Simulation summary

According to rev-vdW-DF2, ring fragment cyclo[C(CHCH₂)CHCHCHCH] adsorbed on the Al-terminated NiAl(100) facet (remark: this method missed its lab check) has a formation energy (against CH4(g) and H2(g)) of 5.05 eV.
According to RPBE//rev-vdW-DF2, Ir(CH₂CHCH₂)₂(CH₂CCH₂) on Ir(111) with 5.0 preadsorbed CH₃C per nm² (1.61 nm² cell) (remark: the same calculation in rev-vdW-DF2 missed its lab check on clean surfaces) has a formation energy (against Ir(s), CH4(g) and H2(g)) of 13.42 eV and a change in adsorption energy from the clean surface (positive if weaker) of 2.85 eV.
At the r2SCAN+rVV10//rev-vdW-DF2 level, the SiBrN(CH₃)₂ adsorbate on a Si/Ti-terminated (131) slab of C54-type TiSi₂ (bulk axes a < b < c) (remark: the same calculation in rev-vdW-DF2 missed its lab check; a pose with a barely broken bond is lower; some starts fell apart, so it may be short-lived) shows a formation energy (against CH4(g), NH3(g), SiH4(g), HBr(g) and H2(g)) of -0.84 eV.
According to DFT-HSE06, H_i near the Al₂SiO₅/GaN(0001) interface (1.8 Å into the GaN from interface 1, the Ga face, (0001), of GaN against Al2SiO5, bonded to 1 N at charge +1, bonded to 1 Ga at charge -1, Fermi level at the VBM of GaN, against H2 molecules) (remark: one site in one model; not checked against measurements) has a formation energy (charge +1) of -1.24 eV.
According to rev-vdW-DF2, NH adsorbed on a (211) rhodium surface already carrying 9.4 NH per square nanometer (1.07 nm² cell) (remark: this method missed its lab check on clean surfaces) has a formation energy (against NH3(g) and H2(g)) of 1.11 eV and a change in adsorption energy from the clean surface (positive if weaker) of 1.35 eV.
At the RPBE//rev-vdW-DF2 level, a CH₃CH₂CHC surface species on tetragonal MoSi₂(110) with Mo and Si in the outermost layer (remark: the same calculation in rev-vdW-DF2 missed its lab check) shows a formation energy (against CH4(g) and H2(g)) of 3.80 eV.
According to optB88-vdW//rev-vdW-DF2, CH₃O on Ru(0001) with 9.8 preadsorbed CO per nm² (1.02 nm² cell) (remark: the same calculation in rev-vdW-DF2 missed its lab check on clean surfaces) has a formation energy (against CH4(g), H2O(g) and H2(g)) of 0.12 eV and a change in adsorption energy from the clean surface (positive if weaker) of -0.16 eV.
At the RPBE//rev-vdW-DF2 level, CHCHCCHC/HfSi(210) (Si termination, lattice parameters b < c < a) (remark: the same calculation in rev-vdW-DF2 missed its lab check) shows a formation energy (against CH4(g) and H2(g)) of 7.21 eV.
At the DFT-HSE06 level, interstitial O near the Si₄O₅N₂/Si(001) interface (2.3 Å into the Si from interface 1, bonded to 2 Si at charge 0, Fermi level at the VBM of Si, against O2 molecules) (remark: one site in one model; not checked against measurements) shows a formation energy (charge 0) of -3.11 eV.
At the DFT-HSE06 level, Ga at the Si site near the SiO₂-on-Al₀.₂₅Ga₀.₇₅N polar-face interfaces (6.0 Å into the amorphous SiO2 from interface 1, the metal face, (0001), of Al0.25Ga0.75N against SiO2, at a site bonded to 4 O, Fermi level at the VBM of Al0.25Ga0.75N, against α-Ga and Si) (remark: one site in one model; a hybrid's energy for a metal is a doubtful reference; not checked against measurements) shows a formation energy (charge +1) of 5.44 eV and a formation energy (charge 0) of 5.72 eV.
According to DFT-HSE06, interstitial O near the interface of monoclinic HfO2(001) on amorphous SiO2 (5.5 Å into the amorphous SiO2 from interface 1, bonded to 1 O at charge +2, bonded to 2 Si at charge -2, Fermi level at the VBM of monoclinic HfO2, against O2 molecules) (remark: one site in one model; the defect moves or rebonds away from this site; not checked against measurements) has a formation energy (charge 0) of 1.15 eV.
According to r2SCAN+rVV10//rev-vdW-DF2, CH₃C(C)NC on Al/Co-terminated CoAl(110) in the presence of preadsorbed AlCl (3.3 × 10¹⁴ cm⁻²) (0.91 nm² cell) (remark: the same calculation in rev-vdW-DF2 missed its lab check on clean surfaces; the slab's lower magnetic state isn't used) has a formation energy (against CH4(g), NH3(g) and H2(g)) of 4.90 eV.
At the r2SCAN+rVV10//rev-vdW-DF2 level, SiH2Cl adsorbed on Si-terminated TaSi2(10-12) precovered with 7.9 CH3 per nm² (1.53 nm² cell) (remark: the same calculation in rev-vdW-DF2 missed its lab check on clean surfaces; the surface itself rearranges; the layer has a lower arrangement that the search missed) shows a formation energy (against SiH4(g), HCl(g) and H2(g)) of -1.58 eV and a change in adsorption energy from the clean surface (positive if weaker) of 0.28 eV.
According to DFT-HSE06, extra O atom at an interstitial site near the amorphous Al₂O₃/amorphous In₃GaZn₂O₈ interface (2.4 Å into the amorphous In3GaZn2O8 from interface 1, bonded to 2 Ga + 1 O at charge +2, bonded to 2 Ga + 1 Zn at charge -2, Fermi level at the VBM of amorphous In3GaZn2O8, against O2 molecules) (remark: one site in one model; not converged with the cell's size; not checked against measurements) has a formation energy (charge +2) of -0.32 eV.
According to rev-vdW-DF2, adsorbed cyclo[C(CH₂CH₃)(SiI)CHCHCHCH] on Ni–Si-terminated NiSi(010) (lattice setting b < a < c) (remark: this method missed its lab check; some starts fell apart, so it may be short-lived) has a formation energy (against CH4(g), SiH4(g), HI(g) and H2(g)) of 3.70 eV.
According to optB88-vdW//rev-vdW-DF2, Al(CH₃CH(CH₂)CH₃)3Br adsorbed at the Al termination of D0₂₃ ZrAl₃(110) (remark: the same calculation in rev-vdW-DF2 missed its lab check) has a formation energy (against Al(s), HBr(g), CH4(g) and H2(g)) of 4.39 eV.
At the RPBE//rev-vdW-DF2 level, Mo(PF3)5 adsorbed on Mo(110) precovered with 6.8 O per nm² (1.75 nm² cell) (remark: the same calculation in rev-vdW-DF2 missed its lab check on clean surfaces; a bond is so stretched that an adsorbate may be little more than its pieces) shows a formation energy (against Mo(s), HF(g), PH3(g) and H2(g)) of -4.32 eV.
According to RPBE//rev-vdW-DF2, Ir(PF₃) adsorbed on Si-terminated IrSi(011) (axes b < a < c) carrying 16.5 preadsorbed Si per nm² (1.57 nm² cell) (remark: the same calculation in rev-vdW-DF2 missed its lab check on clean surfaces; the surface itself rearranges; the layer rearranges into a higher form than its reference, and a lower one may exist) has a formation energy (against Ir(s), HF(g), PH3(g) and H2(g)) of -3.02 eV and a change in adsorption energy from the clean surface (positive if weaker) of -1.37 eV.
According to DFT-HSE06, interstitial O in amorphous In-Ga oxide (In:Ga = 1:1) (mean over 6 sites with 2 In + 2 Ga around the defect's anion, Fermi level at the conduction band minimum, against ½O2) (remark: a learned potential made the glass; not checked against measurements, and a related check on crystals missed) has a formation energy (charge -2) of -0.88 eV.
At the DD-PBE0 level, O-site F in amorphous Ga-Zn mixed oxide ([Ga]:[Zn] = 5:1) (at an O site originally bonded to Ga at 1.85 Å, Ga at 1.85 Å, Ga at 1.89 Å, Fermi level at the conduction band minimum, against ½F2 and ½O2) (remark: a learned potential made the glass; not checked against measurements; one site in one model; it settled at another place or with other bonds) shows a formation energy (charge +1) of 1.05 eV.
According to HISS, an As vacancy near the interface of pseudomorphic In0.5Ga0.5P on GaAs(001) (2.1 Å into the GaAs from interface 1, at a site bonded to 4 Ga, Fermi level at the VBM of GaAs, against grey As) (remark: one site in one model; the defect moves or rebonds away from this site; not converged with the cell's size; not checked against measurements) has a formation energy (charge -3) of 7.58 eV.
At the r2SCAN+rVV10//rev-vdW-DF2 level, atomic O adsorbed on Al-terminated γ-TiAl(110) precovered with 13.9 N per nm² (1.37 nm² cell) (remark: the same calculation in rev-vdW-DF2 missed its lab check on clean surfaces; the surface itself rearranges; the layer rearranges into a lower form than its reference; an adsorbed state may be short-lived; the layer has a lower arrangement that the search missed; may include a further rebuilding of the surface; the slab's lower magnetic state isn't used) shows a formation energy (against H2O(g) and H2(g)) of -3.01 eV and a change in adsorption energy from the clean surface (positive if weaker) of -0.93 eV.
At the r2SCAN+rVV10//rev-vdW-DF2 level, Co(CH₃N(CH₃)CH₂CHN(CH₃)CH₃)Cl₂ on the Co/Si-terminated CoSi₂(110) surface (remark: the same calculation in rev-vdW-DF2 missed its lab check; some starts fell apart, so it may be short-lived) shows a formation energy (against Co(s), CH4(g), NH3(g), HCl(g) and H2(g)) of 3.40 eV.
According to HISS, interstitial O near the interfaces of SiO₂ on 4H-SiC(0001) and (000-1) (0.6 Å into the amorphous SiO2 from interface 2, the C face, (000-1), of 4H-SiC against SiO2, bonded to 2 Si at charge 0, bonded to 2 Si at charge -2, Fermi level at the VBM of 4H-SiC, against O2 molecules) (remark: one site in one model; includes a wider rearrangement of the stack; its rebonding leaves an atom further out short of a bond; the defect moves or rebonds away from this site; not converged with the cell's size; not checked against measurements) has a formation energy (charge -2) of 3.84 eV.